Q: What does hybrid DFT (HSE06) give for In on Si's site with added H near the interface of pseudomorphic Si0.75Ge0.25 on Si(001) (3.4 Å on the silicon side of interface no. 1) (remark: one site in one model; the passivant doesn't stay bonded at the defect; this method missed its lab check)?
A: The one third of the trace of the 1H hyperfine tensor A, atom with the most spin, charge state -1 is 540.5 MHz.